Relaxed structures from a DFT study of Au on Si's site at the perfect screw dislocation in Si (Fd-3m)

They can include metastable forms and reference structures, such as a clean host or a free molecule. Learned potentials proposed many of the starting structures, and made any amorphous part.

The defect in the dipole's cell (AuSi575, net moment 1 μB), relaxed in r2SCAN:
576
Lattice="20.3435 -18.8596 1.9249 19.8426 18.8596 -1.9245 0 0 15.3992" pbc="T T T"
Si 28.894 9.822 -0.967
Si 13.283 8.967 -0.681
Si 26.659 9.084 -0.749
Si 24.436 5.962 -0.561
Si 13.279 6.612 -0.618
Si 24.412 13.009 -0.581
Si 17.765 5.878 -0.458
Si 19.983 6.684 -0.452
Si 19.974 9.041 -0.495
Si 15.503 9.774 -0.549
Si 22.196 9.843 -0.542
Si 15.501 12.132 -0.517
Si 22.189 12.202 -0.489
Si 17.721 12.934 -0.446
Si 17.794 3.524 -0.315
Si 17.699 15.289 -0.317
Si 19.911 16.103 -0.296
Si 19.848 18.455 -0.05
Si 15.737 0.366 -0.018
Si 22.348 0.425 -0.02
Si 39.058 0.386 0.004
Si 13.572 -0.45 0.056
Si 5.595 0.441 0.081
Si 28.816 0.566 0.139
Si 24.657 -3.485 0.426
Si 13.507 -2.808 0.366
Si 5.485 2.786 0.361
Si 34.526 3.474 0.372
Si 32.307 2.651 0.481
Si 11.321 -3.698 0.645
Si 26.865 -2.647 0.585
Si 7.717 3.51 0.614
Si 11.309 -6.016 0.717
Si 7.709 5.885 0.713
Si 30.028 6.689 0.826
Si 29.136 -9.013 0.943
Si 29.129 -6.639 0.879
Si 30.029 9.043 0.909
Si 9.057 -6.68 1.037
Si 9.922 9.022 0.985
Si 27.779 6.032 1.143
Si 9.924 6.656 1.06
Si 31.354 -5.892 1.194
Si 27.777 3.721 1.193
Si 12.159 9.765 1.199
Si 25.547 9.848 1.229
Si 31.344 -3.518 1.284
Si 25.545 12.213 1.294
Si 6.763 -2.664 1.377
Si 12.205 2.68 1.357
Si 14.41 5.846 1.352
Si 16.632 6.647 1.442
Si 23.327 6.703 1.396
Si 16.625 9.003 1.392
Si 23.32 9.062 1.367
Si 18.846 9.806 1.43
Si 14.376 12.915 1.395
Si 4.545 -3.487 1.496
Si 33.576 -2.798 1.53
Si 25.569 2.903 1.46
Si 14.426 3.488 1.499
Si 21.105 5.905 1.479
Si 18.837 12.162 1.473
Si 21.056 12.967 1.46
Si 10.287 -0.548 1.607
Si 18.919 2.737 1.643
Si 21.13 3.55 1.615
Si 21.028 15.321 1.6
Si 33.461 -0.453 1.793
Si 25.619 0.604 1.81
Si 2.195 0.415 1.904
Si 12.406 0.356 1.89
Si 18.994 0.387 1.915
Si 35.689 0.36 1.9
Si 16.787 -0.429 1.963
Si 6.676 -0.339 2.028
Si 23.462 -0.338 1.977
Si 19.156 -16.121 2.174
Si 21.367 -15.305 2.2
Si 21.319 -3.514 2.238
Si 16.836 -2.781 2.197
Si 21.347 -12.949 2.334
Si 19.101 -6.688 2.349
Si 14.623 -3.585 2.296
Si 23.545 -2.693 2.307
Si 35.65 2.704 2.251
Si 4.359 3.575 2.287
Si 16.883 -12.215 2.368
Si 23.566 -12.145 2.415
Si 16.879 -9.855 2.423
Si 19.102 -9.048 2.387
Si 14.635 -5.939 2.423
Si 21.322 -5.876 2.368
Si 14.66 -13.022 2.452
Si 23.566 -9.786 2.452
Si 25.788 -6.616 2.542
Si 10.155 -2.772 2.513
Si 31.151 3.476 2.52
Si 12.42 -9.081 2.616
Si 25.785 -8.975 2.596
Si 12.421 -6.735 2.628
Si 28.813 0.534 2.581
Si 28.008 -5.812 2.747
Si 28.003 -3.409 2.674
Si 8.813 2.869 2.66
Si 31.15 5.842 2.675
Si 8.71 0.562 2.935
Si 28.893 9.828 2.891
Si 7.935 -5.867 3.03
Si 28.904 2.823 3.014
Si 32.503 -6.743 3.116
Si 11.058 5.852 3.052
Si 26.666 6.71 3.137
Si 26.664 9.069 3.133
Si 7.946 -3.497 3.153
Si 30.245 -2.77 3.234
Si 11.061 3.485 3.19
Si 13.283 6.636 3.236
Si 13.276 8.999 3.172
Si 24.444 5.922 3.322
Si 15.502 9.782 3.301
Si 22.193 9.835 3.306
Si 15.495 12.139 3.331
Si 24.409 12.997 3.258
Si 34.708 -3.588 3.445
Si 24.462 3.562 3.439
Si 17.757 5.87 3.39
Si 19.977 6.677 3.395
Si 19.97 9.033 3.353
Si 22.187 12.193 3.358
Si 17.715 12.941 3.405
Si 36.921 -2.785 3.547
Si 3.394 -2.719 3.479
Si 15.565 2.699 3.481
Si 17.782 3.513 3.529
Si 17.691 15.297 3.536
Si 22.246 2.769 3.562
Si 19.903 16.107 3.559
Au 26.807 -0.368 3.707
Si 3.24 -0.379 3.818
Si 36.866 -0.431 3.774
Si 15.609 0.357 3.837
Si 22.302 0.419 3.843
Si 32.464 0.359 3.832
Si 39.075 0.383 3.828
Si 19.829 18.457 3.822
Si 13.383 -0.457 3.937
Si 20.111 -0.403 3.864
Si 5.405 0.436 3.899
Si 22.492 -16.094 4.099
Si 18.027 -15.345 4.131
Si 17.955 -3.569 4.136
Si 20.167 -2.754 4.121
Si 30.321 -0.538 4.079
Si 13.492 -2.802 4.214
Si 5.471 2.795 4.212
Si 34.509 3.485 4.235
Si 18.005 -12.988 4.272
Si 24.686 -12.931 4.341
Si 20.226 -12.18 4.268
Si 20.22 -9.822 4.314
Si 15.755 -6.726 4.335
Si 22.44 -6.656 4.32
Si 17.974 -5.924 4.265
Si 24.672 -3.483 4.308
Si 13.537 -12.244 4.423
Si 15.756 -9.083 4.364
Si 22.443 -9.017 4.363
Si 24.664 -5.851 4.431
Si 32.284 2.68 4.366
Si 26.909 -12.149 4.516
Si 13.538 -9.89 4.494
Si 26.909 -9.793 4.535
Si 11.259 -3.525 4.46
Si 7.657 3.685 4.5
Si 11.266 -5.9 4.553
Si 26.893 -2.674 4.579
Si 7.669 6.004 4.579
Si 29.14 -6.676 4.718
Si 30.01 6.632 4.668
Si 29.137 -9.038 4.78
Si 9.928 9.027 4.837
Si 30.014 9.001 4.752
Si 9.051 -6.668 4.897
Si 9.921 6.668 4.905
Si 31.396 -6.019 5.029
Si 27.798 5.837 5
Si 31.41 -3.701 5.095
Si 27.808 3.443 5.075
Si 12.158 9.775 5.076
Si 25.532 9.869 5.076
Si 25.531 12.223 5.147
Si 6.772 -2.696 5.197
Si 12.214 2.65 5.235
Si 14.408 5.833 5.199
Si 23.317 6.702 5.246
Si 16.625 9.001 5.24
Si 23.314 9.062 5.217
Si 4.551 -3.505 5.334
Si 25.595 2.654 5.32
Si 21.097 5.905 5.329
Si 16.631 6.641 5.292
Si 18.848 9.805 5.278
Si 18.841 12.163 5.318
Si 14.38 12.915 5.254
Si 21.062 12.97 5.307
Si 33.593 -2.812 5.376
Si 14.434 3.47 5.352
Si 21.038 15.327 5.445
Si 8.69 0.532 5.457
Si 18.907 2.736 5.488
Si 21.118 3.55 5.463
Si 33.637 -0.452 5.667
Si 6.571 -0.372 5.733
Si 25.591 0.267 5.695
Si 18.974 0.384 5.738
Si 16.782 -0.435 5.765
Si 23.372 -0.413 5.814
Si 2.193 0.414 5.802
Si 35.809 0.36 5.752
Si 12.302 0.325 5.883
Si 19.16 -16.127 6.018
Si 21.373 -15.317 6.045
Si 16.826 -2.786 6.036
Si 14.615 -3.595 6.14
Si 21.268 -3.552 6.087
Si 35.666 2.7 6.092
Si 4.355 3.572 6.143
Si 21.35 -12.961 6.182
Si 16.878 -12.216 6.221
Si 19.093 -9.058 6.239
Si 19.083 -6.704 6.202
Si 21.3 -5.903 6.22
Si 23.476 -2.751 6.155
Si 14.656 -13.018 6.314
Si 23.569 -12.159 6.264
Si 16.872 -9.86 6.276
Si 23.561 -9.804 6.302
Si 14.629 -5.951 6.263
Si 12.402 -9.097 6.438
Si 25.788 -9.027 6.441
Si 12.405 -6.737 6.43
Si 25.784 -6.668 6.39
Si 8.821 2.755 6.367
Si 31.114 3.474 6.414
Si 28.031 -3.574 6.508
Si 10.164 -2.882 6.506
Si 31.13 5.844 6.537
Si 28.017 -5.922 6.605
Si 30.331 -0.58 6.63
Si 28.888 9.806 6.731
Si 10.268 -0.576 6.785
Si 7.917 -5.863 6.889
Si 30.266 -2.888 6.942
Si 11.041 5.847 6.897
Si 26.656 6.699 6.927
Si 26.656 9.054 6.947
Si 32.502 -6.731 7.012
Si 7.916 -3.497 7.031
Si 28.904 2.738 7.044
Si 11.03 3.479 7.013
Si 13.283 8.965 7.018
Si 24.449 5.88 7.136
Si 13.279 6.609 7.081
Si 24.411 13.009 7.117
Si 17.762 5.877 7.242
Si 19.981 6.683 7.247
Si 19.972 9.039 7.204
Si 15.503 9.773 7.15
Si 22.195 9.842 7.156
Si 15.502 12.131 7.181
Si 22.188 12.202 7.21
Si 34.708 -3.591 7.3
Si 3.413 -2.721 7.32
Si 15.58 2.706 7.339
Si 24.466 3.505 7.251
Si 17.72 12.934 7.253
Si 36.917 -2.784 7.407
Si 22.237 2.751 7.398
Si 17.79 3.522 7.383
Si 17.7 15.289 7.382
Si 19.911 16.105 7.403
Si 32.373 0.318 7.541
Si 19.847 18.457 7.645
Si 3.37 -0.377 7.676
Si 20.049 -0.412 7.712
Si 26.637 -0.417 7.731
Si 36.866 -0.433 7.665
Si 15.736 0.364 7.679
Si 22.243 0.403 7.684
Si 39.056 0.386 7.698
Si 13.571 -0.451 7.754
Si 5.595 0.44 7.781
Si 22.486 -16.093 7.96
Si 18.035 -15.342 7.975
Si 17.934 -3.57 7.987
Si 20.143 -2.762 7.973
Si 28.754 0.518 7.962
Si 18.008 -12.988 8.119
Si 20.227 -12.183 8.114
Si 17.959 -5.926 8.116
Si 24.637 -3.521 8.132
Si 13.504 -2.811 8.065
Si 5.485 2.785 8.061
Si 34.52 3.468 8.074
Si 24.687 -12.933 8.202
Si 20.218 -9.828 8.162
Si 15.747 -9.085 8.215
Si 22.439 -9.027 8.211
Si 15.741 -6.728 8.188
Si 22.43 -6.672 8.167
Si 32.301 2.644 8.189
Si 13.519 -12.234 8.277
Si 13.519 -9.87 8.343
Si 24.653 -5.876 8.27
Si 11.319 -3.703 8.344
Si 26.864 -2.726 8.304
Si 7.717 3.507 8.315
Si 26.903 -12.135 8.416
Si 26.907 -9.786 8.416
Si 11.305 -6.024 8.415
Si 7.71 5.881 8.415
Si 30.013 6.667 8.528
Si 29.147 -9.056 8.646
Si 29.152 -6.7 8.584
Si 30.02 9.026 8.609
Si 9.053 -6.693 8.736
Si 9.927 9.008 8.696
Si 27.762 5.996 8.847
Si 9.926 6.646 8.766
Si 31.363 -5.909 8.893
Si 27.747 3.675 8.91
Si 12.162 9.758 8.901
Si 25.547 9.842 8.919
Si 31.361 -3.534 8.98
Si 25.545 12.209 8.989
Si 6.763 -2.664 9.076
Si 12.204 2.681 9.059
Si 14.409 5.845 9.053
Si 16.632 6.646 9.142
Si 23.331 6.684 9.076
Si 16.624 9.003 9.092
Si 23.323 9.048 9.053
Si 18.845 9.807 9.129
Si 14.38 12.912 9.096
Si 4.544 -3.487 9.195
Si 33.588 -2.803 9.229
Si 25.566 2.776 9.207
Si 14.426 3.487 9.2
Si 21.105 5.899 9.176
Si 18.836 12.162 9.173
Si 21.054 12.97 9.157
Si 10.289 -0.549 9.308
Si 18.915 2.733 9.341
Si 21.128 3.543 9.311
Si 21.027 15.323 9.299
Si 33.475 -0.457 9.484
Si 23.328 -0.391 9.645
Si 2.195 0.416 9.602
Si 12.409 0.356 9.591
Si 18.969 0.384 9.627
Si 25.492 0.421 9.557
Si 35.699 0.359 9.593
Si 16.769 -0.432 9.67
Si 6.676 -0.339 9.728
Si 19.154 -16.123 9.871
Si 21.366 -15.307 9.899
Si 21.273 -3.545 9.93
Si 16.828 -2.785 9.899
Si 35.655 2.703 9.949
Si 21.345 -12.953 10.034
Si 19.084 -6.703 10.048
Si 14.617 -3.589 9.997
Si 23.484 -2.732 9.988
Si 4.359 3.575 9.987
Si 16.878 -12.222 10.068
Si 23.563 -12.151 10.115
Si 16.871 -9.864 10.123
Si 19.093 -9.06 10.086
Si 14.629 -5.944 10.124
Si 21.302 -5.899 10.066
Si 14.654 -13.028 10.152
Si 23.563 -9.794 10.152
Si 25.788 -6.635 10.24
Si 10.156 -2.774 10.213
Si 31.154 3.482 10.231
Si 12.411 -9.092 10.316
Si 25.783 -8.989 10.296
Si 12.415 -6.743 10.328
Si 28.04 -3.509 10.332
Si 28.027 -5.875 10.436
Si 8.813 2.868 10.362
Si 31.152 5.848 10.378
Si 28.8 0.553 10.486
Si 8.711 0.561 10.635
Si 28.893 9.831 10.588
Si 7.935 -5.87 10.727
Si 28.908 2.862 10.747
Si 32.51 -6.751 10.817
Si 11.058 5.851 10.759
Si 26.66 6.722 10.828
Si 26.662 9.077 10.826
Si 7.947 -3.5 10.851
Si 30.258 -2.786 10.923
Si 11.061 3.484 10.894
Si 13.284 6.635 10.939
Si 13.277 8.998 10.876
Si 24.439 5.932 11.008
Si 19.971 9.032 11.05
Si 15.503 9.782 11.003
Si 22.193 9.835 10.993
Si 15.495 12.138 11.034
Si 24.409 12.997 10.953
Si 34.713 -3.591 11.147
Si 24.453 3.577 11.125
Si 17.758 5.869 11.089
Si 19.979 6.675 11.092
Si 22.187 12.193 11.05
Si 17.715 12.941 11.106
Si 36.925 -2.785 11.248
Si 3.394 -2.718 11.178
Si 15.567 2.699 11.182
Si 17.784 3.513 11.23
Si 17.691 15.298 11.238
Si 22.244 2.766 11.259
Si 19.904 16.107 11.26
Si 26.773 -0.345 11.415
Si 3.239 -0.377 11.517
Si 36.875 -0.431 11.469
Si 15.61 0.358 11.548
Si 32.511 0.36 11.528
Si 39.081 0.385 11.526
Si 19.829 18.458 11.524
Si 13.383 -0.457 11.643
Si 20.098 -0.403 11.573
Si 5.405 0.437 11.599
Si 22.284 0.418 11.551
Si 22.492 -16.094 11.798
Si 18.03 -15.345 11.83
Si 17.951 -3.569 11.839
Si 20.162 -2.754 11.825
Si 30.397 -0.558 11.79
Si 13.493 -2.801 11.917
Si 5.471 2.796 11.913
Si 34.523 3.491 11.934
Si 18.006 -12.988 11.972
Si 24.686 -12.931 12.042
Si 20.226 -12.18 11.968
Si 20.22 -9.822 12.014
Si 15.755 -6.725 12.036
Si 22.438 -6.658 12.015
Si 17.973 -5.924 11.967
Si 24.639 -3.487 11.972
Si 13.539 -12.241 12.123
Si 15.756 -9.082 12.064
Si 22.442 -9.017 12.062
Si 24.661 -5.85 12.119
Si 26.858 -2.663 12.102
Si 32.304 2.684 12.063
Si 26.909 -12.15 12.218
Si 13.538 -9.888 12.194
Si 26.909 -9.795 12.237
Si 11.261 -3.524 12.161
Si 7.657 3.686 12.201
Si 11.267 -5.899 12.253
Si 7.669 6.006 12.28
Si 29.145 -6.683 12.425
Si 30.023 6.66 12.368
Si 29.138 -9.042 12.487
Si 9.924 9.037 12.546
Si 30.022 9.022 12.452
Si 9.051 -6.666 12.595
Si 9.919 6.675 12.61
Si 31.401 -6.024 12.728
Si 27.804 5.902 12.703
Si 31.413 -3.706 12.797
Si 27.809 3.533 12.777
Si 12.157 9.779 12.778
Si 25.532 9.877 12.772
Si 25.531 12.229 12.845
Si 6.773 -2.696 12.895
Si 12.216 2.65 12.936
Si 14.41 5.834 12.901
Si 23.311 6.727 12.929
Si 16.627 9.001 12.94
Si 23.311 9.078 12.907
Si 4.551 -3.505 13.031
Si 25.583 2.799 13.046
Si 21.099 5.909 13.028
Si 16.633 6.642 12.992
Si 18.85 9.805 12.977
Si 18.842 12.163 13.018
Si 14.378 12.916 12.956
Si 21.065 12.967 13.004
Si 33.597 -2.811 13.075
Si 14.435 3.471 13.053
Si 21.04 15.325 13.144
Si 8.69 0.532 13.156
Si 18.912 2.738 13.19
Si 21.122 3.553 13.162
Si 25.685 0.457 13.34
Si 33.67 -0.451 13.367
Si 6.57 -0.372 13.431
Si 16.795 -0.431 13.476
Si 23.469 -0.366 13.474
Si 2.194 0.415 13.502
Si 18.991 0.388 13.457
Si 35.833 0.363 13.454
Si 12.301 0.326 13.586
Si 19.164 -16.124 13.717
Si 21.376 -15.313 13.745
Si 16.835 -2.781 13.742
Si 14.622 -3.589 13.843
Si 21.296 -3.525 13.783
Si 23.51 -2.707 13.841
Si 35.677 2.703 13.791
Si 4.356 3.575 13.843
Si 21.353 -12.957 13.882
Si 16.885 -12.209 13.92
Si 19.101 -9.047 13.939
Si 19.096 -6.69 13.902
Si 21.316 -5.882 13.917
Si 14.664 -13.011 14.013
Si 23.572 -12.152 13.964
Si 16.88 -9.851 13.975
Si 23.565 -9.795 14.001
Si 14.635 -5.944 13.965
Si 12.41 -9.084 14.138
Si 25.791 -9.011 14.138
Si 12.411 -6.727 14.13
Si 25.787 -6.647 14.082
Si 8.821 2.755 14.067
Si 31.139 3.5 14.1
Si 28.002 -3.484 14.153
Si 10.165 -2.88 14.206
Si 31.145 5.866 14.233
Si 28.007 -5.854 14.276
Si 30.388 -0.582 14.283
Si 10.266 -0.575 14.486
Si 7.919 -5.859 14.587
Si 30.257 -2.878 14.632
Si 11.041 5.848 14.596
Si 26.658 6.739 14.633
Si 32.499 -6.726 14.717
Si 7.917 -3.495 14.73
Si 28.925 2.797 14.707
Si 11.029 3.48 14.712
Si 24.442 3.621 14.941
Si 34.704 -3.589 15.004
Si 3.414 -2.722 15.019
Si 15.583 2.708 15.04
Si 36.915 -2.783 15.109
Si 22.25 2.774 15.103
Si 32.399 0.326 15.233
Si 3.37 -0.377 15.376
Si 20.124 -0.393 15.415
Si 36.868 -0.433 15.374
Si 26.681 -0.326 15.374
Si 22.488 -16.091 15.66
Si 18.042 -15.336 15.675
Si 17.96 -3.555 15.689
Si 20.178 -2.744 15.678
Si 18.015 -12.982 15.819
Si 20.232 -12.175 15.814
Si 17.974 -5.912 15.817
Si 24.689 -12.928 15.901
Si 20.226 -9.819 15.862
Si 15.757 -9.074 15.914
Si 22.446 -9.012 15.91
Si 15.753 -6.716 15.887
Si 22.444 -6.653 15.866
Si 13.533 -12.219 15.975
Si 13.529 -9.856 16.042
Si 24.666 -5.847 15.966
Si 26.904 -12.125 16.116
Si 26.906 -9.772 16.114
